Calculated properties

reaction Rh(acac)3* + H* → Rh(acac)2* + Hacac* on Rh(211) precovered with 10.1 H per nm², 1.78 nm² cell, Hacac: acetylacetone (enol), acac: acetylacetonate | harmonic transition-state theory on rev-vdW-DF2 (remark: this method missed its lab check on clean surfaces' barriers; the barrier may be too low, as DFT didn't follow the whole path; a lower path may have been missed; only an estimate, as no saddle converged; may be too fast, as any rise to the separated fragments isn't counted) | log10 of the forward rate constant in s⁻¹ at 200 °C, per site at unit coverages: -7.3 | log10 of the forward rate constant in s⁻¹ at 300 °C, per site at unit coverages: -3.7 | log10 of the forward rate constant in s⁻¹ at 400 °C, per site at unit coverages: -1.2
reaction Hf(CH3O)(MeCp)2(CH3)* + H* → Hf(MeCp)2(CH3)* + CH3OH* on Hf/N-terminated HfN(100) | harmonic transition-state theory on RPBE//rev-vdW-DF2 (remark: the barrier may be far too high, as the path may not begin at the reactant's lowest pose) | log10 of the forward rate constant in s⁻¹ at 200 °C, per site at unit coverages: -20.2 | log10 of the forward rate constant in s⁻¹ at 300 °C, per site at unit coverages: -14.5 | log10 of the forward rate constant in s⁻¹ at 400 °C, per site at unit coverages: -10.5 | 300 °C reverse rate constant per site at unit coverages, log10(k/s⁻¹): 2.4
Mo((CH₃)₃CN)2(N(CH₃)₂)2* dissociating to Mo((CH₃)₃CN)2(N(CH₃)₂)* + N(CH₃)₂* on Mo(321) with θ(Al) = 5.4 nm⁻², simulation cell of 1.67 nm² in the surface plane | harmonic transition-state theory on RPBE//rev-vdW-DF2 (remark: may be too fast, as any rise to the separated fragments isn't counted; the reactant is unbound in this method, so this means little) | log10 of the forward rate coefficient in s⁻¹ at 200 °C: 13.0 | log10 of the forward rate coefficient in s⁻¹ at 300 °C: 13.1 | log10 of the forward rate coefficient in s⁻¹ at 400 °C: 13.1
decomposition of surface-bound HCHO to surface-bound CH₂ and oxygen adatom on Ir(100) | harmonic transition-state theory on optB88-vdW//rev-vdW-DF2 (remark: the same calculation in rev-vdW-DF2 missed its lab check on barriers) | log10 of the forward rate coefficient in s⁻¹ at 200 °C: 5.8 | log10 of the forward rate coefficient in s⁻¹ at 300 °C: 7.2 | log10 of the forward rate coefficient in s⁻¹ at 400 °C: 8.2 | 300 °C reverse rate constant per site at unit coverages, log10(k/s⁻¹): 4.4 | log10 of the reaction probability per incident gas molecule at 300 °C: 0.0
(CH₃)₃CNH₂* → CH₃C(CH₂)(CH₃)NH₂* + H* on Ru(0001) with 1.3 2,4-dimethylpentadienyl ligands per nm² preadsorbed, 1.59 nm² cell, dmpd: 2,4-dimethylpentadienyl | harmonic transition-state theory on RPBE//rev-vdW-DF2 (remark: may be too fast, as any rise to the separated fragments isn't counted) | log10 of the forward rate coefficient in s⁻¹ at 200 °C: 3.5 | log10 of the forward rate coefficient in s⁻¹ at 300 °C: 5.0 | log10 of the forward rate coefficient in s⁻¹ at 400 °C: 6.1
the reaction Ru(CO)3* → Ru(CO)2* + CO* on Al/Ru-terminated RuAl(110) | harmonic transition-state theory on rev-vdW-DF2 (remark: this method missed its lab check on barriers) | log10 of the forward rate coefficient in s⁻¹ at 200 °C: 11.9 | log10 of the forward rate coefficient in s⁻¹ at 300 °C: 12.0 | log10 of the forward rate coefficient in s⁻¹ at 400 °C: 12.1 | 300 °C reverse rate constant per site at unit coverages, log10(k/s⁻¹): 9.6
Al(CH₃)₂Cl* → Al(CH₃)₂* + Cl* on Al/Ni-terminated NiAl(110) with 1.2 iPr-dad per nm², 1.64 nm² cell, iPr-dad: 1,4-diisopropyl-1,4-diazabutadiene | harmonic transition-state theory on optB88-vdW//rev-vdW-DF2 (remark: the same calculation in rev-vdW-DF2 missed its lab check on clean surfaces' barriers; the saddle has no imaginary mode on a rigid slab; may be too fast, as any rise to the separated fragments isn't counted) | log10 of the forward rate coefficient in s⁻¹ at 200 °C: 10.9 | log10 of the forward rate coefficient in s⁻¹ at 300 °C: 11.3 | log10 of the forward rate coefficient in s⁻¹ at 400 °C: 11.5 | log10 of the reactive sticking coefficient at 300 °C, neglecting site blocking by the layer: 0.0
reaction HiPr-amd* → iPr-amd* + H* on Ni/Si-terminated NiSi(010) (axes b < a < c), HiPr-amd: N,N'-diisopropylacetamidine, iPr-amd: N,N'-diisopropylacetamidinate | harmonic transition-state theory on optB88-vdW//rev-vdW-DF2 (remark: the same calculation in rev-vdW-DF2 missed its lab check on barriers) | log10 of the forward rate coefficient in s⁻¹ at 200 °C: 3.0 | log10 of the forward rate coefficient in s⁻¹ at 300 °C: 4.8 | log10 of the forward rate coefficient in s⁻¹ at 400 °C: 6.0 | 300 °C reverse rate constant per site at unit coverages, log10(k/s⁻¹): -0.1 | log10 of the reaction probability per incident gas molecule at 300 °C: 0.0